Computed values

[r²SCAN] Cu2KO4 (Cmmm): formation energy per atom = -0.8 eV per atom